DFT results

Dy2O4 (C2/m, no. 12) | derived from HSE06, and from the study of self-trapping (r2SCAN, with the carrier's self-interaction removed), with any spin-orbit correction (remark: 4f levels left out) | calculated bandgap with any SOC correction, minus the depth of the hole polaron level: 3.55 eV
Dy15AsO24 (P1, no. 1) | derived from HSE06, and from the study of self-trapping (r2SCAN, with the carrier's self-interaction removed), with any spin-orbit correction (remark: 4f levels left out) | calculated bandgap with any SOC correction, minus the depth of the hole polaron level: 2.40 eV